Simulation summary

| formula | space group | system | theory | result |
|---|---|---|---|---|
| cubic pyrochlore Sc2Ge2O7 | - | -1.6% equibiaxial strain in (111) | PBEsol | length of lattice vector a 9.562 angstrom; crystallographic density Dx 5.278 g/cm^3; mean distance to the closest neighbouring atom 1.921 angstrom; minimum first-shell distance around Ge 1.859 angstrom; longest center-to-vertex distance in the Ge coordination polyhedron 1.900 angstrom; out-of-plane strain ε⊥ for the (111) orientation 1.321 % |
| BiNbTe4 | Imma | - | r2SCAN | ΔEf -0.30 eV per atom |
| In6WO12 | R-3 | +1.5% biaxial strain in the (0001) plane | MACE-MPA-0 (machine-learned potential) | E_strain 3.939 meV per atom; average in-plane stress (σxx + σyy)/2 (tensile > 0) 3.188 GPa |
| Bi8Te9 | R-3m | +2% biaxial strain in the (0001) plane, other dimensions held | r²SCAN+D3(BJ) | E_strain 7.602 meV per atom; average in-plane stress (σxx + σyy)/2 (tensile > 0) 1.665 GPa |